Calculated properties

| compound | symmetry | system | theory | remark | result | expt. |
|---|---|---|---|---|---|---|
| Rh3W | C2/m, monoclinic | neutral antisite W on the Rh sublattice (site 2 of 3), 32-atom host supercell, Rh-rich regime | SOGGA | doubtful: it includes the strain energy of another functional's geometry | defect formation energy 1.7 eV | - |
| Sc4H11F | Cm, monoclinic | neutral H-site vacancy (site 7 of 11), 32-site supercell | DFT (PBEsol) | doubtful: a label or description may not fit the structure that was computed | density of states N(E) averaged over approximately E_F ± 0.4 eV 0.139 states/eV per atom | - |
| FrRbSb3 | Fmmm | neutral Fr vacancy, 30-atom cell, from the pure elements | HSE06 hybrid DFT | doubtful: it includes the strain energy of another functional's geometry | defect formation energy 1.8 eV | - |
| BiHf2Ba3O9 | P-3, trigonal | Eu-on-Ba substitution (site 2 of 2), 1 out of 9 | HSE06 hybrid DFT | doubtful: it includes the strain energy of another functional's geometry | substitution energy E_sub -0.2 eV | - |
| In3SeF7 | P3m1, trigonal | nanosheet, 2L | DFT-LDA | doubtful | electron affinity 4.9 eV | - |
| Rb2CoF4 | I4/mmm | (001) surface, 13.7 Å film | PBEsol+DMFT | - | highest long-lived on-site d-electron moment in the paramagnetic (PM) phase 2.930 μ_B; max. instantaneous d moment 2.942 μ_B | - |
| SnZn4Ge3N8 | P1, triclinic | - | PET-OMat-S+D3(BJ) (machine-learned potential) | - | volume per atom 12 Å³/atom | - |
| Nb2GaC MAX phase | P63/mmc | Ge substituting for C, 1 in 8 | r2SCAN meta-GGA | - | density of states N(E) averaged over approximately E_F ± 0.4 eV 0.439 states/eV per atom | - |
| zinc monoselenide (010) | Pmmn, orthorhombic | 6.1 Å slab | HSE06 hybrid DFT | - | calculated band-gap energy 2.9 eV | bulk ZnSe (F-43m): band gap 2.8 eV (0 K) |
| Ni2Fe | P-62m, hexagonal | - | AM05 | - | density of states N(E) averaged over approximately E_F ± 0.4 eV 1.004 states/eV per atom; electron spin polarization in an energy window around E_F -42.61 %; maximum site-projected spin moment 2.635 μ_B | - |
| stannite copper cadmium tin sulphide | I-42m, tetragonal | Pt-on-Cd substitution, 1 out of 4 | r2SCAN meta-GGA | doubtful: the moment doesn't fit the electron count, so bands are partly filled on this k-mesh | total magnetization of the cell 1.185 μ_B; maximum site-projected spin moment 0.403 μ_B | - |
| AmBi | R-3m | - | DFT (PBEsol) | - | maximum site-projected spin moment 6.327 μ_B | - |
| NiPt2Si4 | R-3m, rhombohedral | - | WC | - | density of states N(E) averaged over approximately E_F ± 0.2 eV 0.349 states/eV per atom | - |
| Al6Rh3Co2Ru | Pmm2, orthorhombic | - | vdW-DF2 | - | density of states N(E) averaged over approximately E_F ± 0.4 eV 0.294 states/eV per atom | - |
| BaIrPtGa2 | P4/nmm | neutral Ga vacancy (5-fold site), 30-atom cell, from the pure elements | MACE-MPA-0 (machine-learned potential) | - | defect formation energy 2.5 eV | - |
| Ba3SrSn2O8 | Cm | - | rigid-ion Morse (force field) | doubtful | Hill-averaged shear modulus G_H 49.84 GPa; Young's modulus E in the Hill approximation 128.5 GPa; highest zone-center phonon frequency of the computed cell 818.0 1/cm; E_mix (ref. Sr2SnO4 and Ba2SnO4, both Cmce) 5.793 meV atom⁻¹; polycrystalline Poisson's ratio ν (Hill average) 0.289; polycrystalline longitudinal elastic wave velocity v_l 5.129 km s⁻¹ | - |
| AuV | P4/nmm, tetragonal | neutral C in an interstitial position, 32-site supercell | DFT (PBEsol) | - | density of states N(E) averaged over approximately E_F ± 0.4 eV 1.045 states/eV per atom; electron spin polarization in an energy window around E_F 1.50 %; total magnetization of the cell 2.678 μ_B; maximum site-projected spin moment 0.255 μ_B | - |
| Zn4RhZr5 (110) | P4/mmm, tetragonal | 4.7 Å slab | DFT (PBEsol) | - | density of states N(E) averaged over approximately E_F ± 0.2 eV 1.246 states/eV per atom | - |
| Ga3Al2P3Sb2 | R3m | (11-20) surface, 4.0 Å film | HISS+SOC | doubtful: this k-mesh is coarse for a metal | IP 6.1 eV | - |
| NaRbSe | P4/nmm, tetragonal | - | PET-OMAD-S (machine-learned potential) | - | bulk modulus B 20 GPa | - |
| CuW4Ta5 (110) | P4/mmm, tetragonal | 6.8 Å slab | SOGGA | doubtful: it includes the strain energy of another functional's geometry | surface formation energy 3.2 J m⁻² | - |
| Mo4W4Nb3 | - | slab model of the (100) surface, ca. 14 Å thick, in the ordered crystal's own setting, outermost W sites occupied by Al | HSE06 hybrid DFT | - | calculated band-gap energy 0.0 eV | - |
| Hg3CdTe4 (11-20) | R3m, rhombohedral | 11.5 Å slab | DFT-LDA | - | electron affinity 4.4 eV | - |
| AgSbS2 | Pnma | (100) surface, 9.3 Å film | HSE06 hybrid DFT | - | surface formation energy 0.3 J m⁻² | - |
| GaTi4C2Se | P-6m2, hexagonal | - | DFT (PBEsol) | - | bulk modulus B 159 GPa | - |
| Zr4Al | I4/m | - | DFT (PBEsol) | - | bulk modulus B 101 GPa | - |
| Ti7Bi | I4/mmm | neutral Ti-on-Bi antisite, 32-atom cell, Bi-rich | OFR2 | doubtful: it includes the strain energy of another functional's geometry | defect formation energy 1.0 eV | - |
| GeSi3C | R-3m, rhombohedral | - | DFT (PBEsol) | - | bulk modulus B 98 GPa | - |
| Zn3La2Mg3 (11-20) | R3m, rhombohedral | 12.5 Å slab | r2SCAN meta-GGA | - | avg. NN distance r_NN 2.994 angstrom; distance between the top and bottom atomic planes of the slab 11.87 angstrom; minimum interatomic distance 2.926 angstrom | - |
| indium(II) sulfide | Pnnm, orthorhombic | - | DD-r2SCANH | - | calculated largest eigenvalue gap in the neighborhood of the Fermi level 2.391 eV; calculated energy gap between occupied and unoccupied states 2.391 eV | band gap 1.9 eV (orthorhombic) |
| SnAg2Pd3 (010) | Cmmm, orthorhombic | 18.4 Å slab | MGGAC | - | density of states N(E) averaged over approximately E_F ± 0.2 eV 0.259 states/eV per atom | - |
| silver tetracyanoborate | P-43m, cubic | Mo-on-Ag substitution, 1 out of 4 | DFT (PBEsol) | - | total magnetization of the cell 1 μ_B; maximum site-projected spin moment 0.237 μ_B | - |